DFT results

interstitial H near the interface of amorphous Y2O3 on amorphous SiO2, 5.0 Å into the amorphous Y2O3 from interface 1, bonded to 1 O at charge +2, bonded to 3 Y at charge -1
functional: HSE06
remark: one site in one model; shallow levels aren't counted; includes a wider rearrangement of the stack; probably a metastable form; its depth differs with its charge
thermodynamically stable charge state with EF at the valence band maximum of amorphous Y2O3: 2 e
defect charge state with the Fermi level at the conduction band edge of amorphous Y2O3: -1 e

amorphous Ga-Zn-O with Ga:Zn = 2:1, O atom (neighbours Ga at 1.92 Å (which has 5 O), Ga at 1.94 Å (3 O), Zn at 2.02 Å (4 O), Zn at 2.05 Å (4 O); 2.94 Å from the defect) at an O vacancy holding one H (charge +1; as H on metal; the missing O was bonded to 2 Ga and 2 Zn; nearest metals Ga at 2.2 Å, Zn at 2.4 Å, Ga at 2.4 Å, Zn at 2.6 Å and Ga at 3.5 Å)
functional: r2SCAN
remark: such values missed their lab check; a learned potential made the glass
NQCC C_Q for ¹⁷O: -2.89 MHz
quadrupolar asymmetry parameter ηQ: 0.36